With optB88-vdW, we obtain for B33 HfPt (space group Cmcm) a N(E) within ~0.2 eV of EF of 0.450 states/eV per atom and a mean Fermi speed of 4.391 10⁵ m/s.